{"compound": "amorphous SiO2 surface with an OH density of 4.1 nm⁻²", "system": "reaction O-H* + MoF6 → O-MoF5* + HF at a full inhibitor layer of butylphosphonic acid (bound by BuPO3H2 + OH* → PC4H10O3* + H2O; 3.4 per nm²), less one molecule per cell,, in-plane cell area 1.45 nm², pressure of the gas 10 Pa", "method": "transition-state theory on optB88-vdW//r2SCAN+rVV10", "remark": "not checked against measurements; an unconfirmed saddle; one patch of a glass that a learned potential made; the slab has a lower form; with estimated vibrations", "log10 of the rate constant of the reaction from the adsorbed state in s⁻¹ (400 °C)": 2.9}